Calculated properties

According to r²SCAN, GaTaSe2 [P-6m2] has a plasma frequency of 3.40 eV, a rms Fermi velocity of 5.14 ×10⁵ m/s, a resistivity times mean free path of 23.2 ×10⁻¹⁶ Ω m², a lowest plasma frequency of 3.01 eV, a highest plasma frequency of 3.57 eV and a resistivity times mean free path along best axis of 20.9 ×10⁻¹⁶ Ω m².

According to r²SCAN, La2AuZn2 [C2/m] has a plasma frequency of 2.47 eV, a rms Fermi velocity of 2.94 ×10⁵ m/s, a resistivity times mean free path of 25.6 ×10⁻¹⁶ Ω m², a lowest plasma frequency of 2.14 eV, a highest plasma frequency of 2.64 eV and a resistivity times mean free path along best axis of 22.6 ×10⁻¹⁶ Ω m².

At the r²SCAN level, Fe3Rh4Zn [Pmmm] shows a plasma frequency of 4.57 eV, a rms Fermi velocity of 6.03 ×10⁵ m/s, a resistivity times mean free path of 19.2 ×10⁻¹⁶ Ω m², a lowest plasma frequency of 4.29 eV, a highest plasma frequency of 5.03 eV and a resistivity times mean free path along best axis of 14.1 ×10⁻¹⁶ Ω m².

At the r²SCAN level, Ca4Ni2Zn3 [C2/m] shows a plasma frequency of 3.38 eV, a rms Fermi velocity of 4.41 ×10⁵ m/s, a resistivity times mean free path of 20.6 ×10⁻¹⁶ Ω m², a lowest plasma frequency of 2.77 eV, a highest plasma frequency of 3.83 eV and a resistivity times mean free path along best axis of 17.5 ×10⁻¹⁶ Ω m².

According to r²SCAN, SrAg2ZnIn [Imm2] has a plasma frequency of 5.61 eV, a rms Fermi velocity of 8.34 ×10⁵ m/s, a resistivity times mean free path of 13.7 ×10⁻¹⁶ Ω m², a lowest plasma frequency of 4.65 eV, a highest plasma frequency of 6.26 eV and a resistivity times mean free path along best axis of 11.0 ×10⁻¹⁶ Ω m².

At the r²SCAN level, Hf8Co2Pt [C2/m] shows a plasma frequency of 1.86 eV, a rms Fermi velocity of 2.18 ×10⁵ m/s, a resistivity times mean free path of 37.5 ×10⁻¹⁶ Ω m², a lowest plasma frequency of 1.74 eV, a highest plasma frequency of 2.06 eV and a resistivity times mean free path along best axis of 32.4 ×10⁻¹⁶ Ω m².

At the r²SCAN level, La5Pd5Pt2 [C2/m] shows a plasma frequency of 2.79 eV, a rms Fermi velocity of 3.35 ×10⁵ m/s, a resistivity times mean free path of 22.6 ×10⁻¹⁶ Ω m², a lowest plasma frequency of 2.50 eV, a highest plasma frequency of 2.99 eV and a resistivity times mean free path along best axis of 19.3 ×10⁻¹⁶ Ω m².

At the r²SCAN level, Ca3AgGa3Sn2 [P-62m] shows a plasma frequency of 3.40 eV, a rms Fermi velocity of 7.05 ×10⁵ m/s, a resistivity times mean free path of 31.4 ×10⁻¹⁶ Ω m², a lowest plasma frequency of 3.22 eV, a highest plasma frequency of 3.73 eV and a resistivity times mean free path along best axis of 23.7 ×10⁻¹⁶ Ω m².